DFT results

crystal	space group	system	method	remark	ZPE-uncorrected site energy measured from the r2SCAN-preferred phosphorus site (coordination of 6 Ni and 4 Al, host aluminum displaced off the lattice sites) [eV]
Ni<sub>2</sub>Al<sub>3</sub>	P-3m1	P in an interstitial position (P<sub>i</sub>), alternative low-energy site, P kicks out a host Al atom and occupies its site, coordinated by 5 Ni and 4 Al, 0.19 Å from the nearest ideal Al position, with host Al displaced off-lattice	r2SCAN+rVV10 on rescaled r2SCAN geometries	not checked against measurements	0.16